First-principles data

Magnéli phase W10O29
functional: r2SCAN
d_min(O–first shell): 1.745 Å

C5FeO5 [C2/c]
functional: r2SCAN+D3(BJ)
remark: doubtful
d_min(O–first shell): 1.140 Å

LiNb13O33 [C2/m], [100]–[010] shear strain: +0.75%
functional: HSE06
d_min(O–first shell): 1.747 Å
maximum distance from O to its first-shell neighbors: 2.236 Å

C22H18N4O6S2 [P2_1/c]
functional: HSE06+D3
d_min(O–first shell): 1.221 Å
maximum distance from O to its first-shell neighbors: 1.228 Å